First-principles data

crystal	case	functional	remark	²⁷Al C_Q [MHz]	spin-up minus spin-down electron count in the atom's Voronoi cell [electrons]
wurtzite AlN	Mn substituting for Al, charge +2, spin 1, about C3v symmetry, nucleus: Al with 4 N at 1.86 to 1.98 Å, 3.15 Å from the atom with the most spin, mean of 6 alike	PBEsol on HSE06 geometries	-	8.28	0.008
theta-Al₂O₃	defect pair of F substituting for O and Mg substituting for Al, charge -1, spin 1/2, on the O site with 3 Al at a mean 1.83 Å and the Al site with 6 O at a mean 1.93 Å, about C1 symmetry, nucleus: Al with 4 O at 1.74 to 1.84 Å, 2.63 Å from the atom with the most spin	r²SCAN on HSE06 geometries	this charge is never the stable one	-7.08	0.170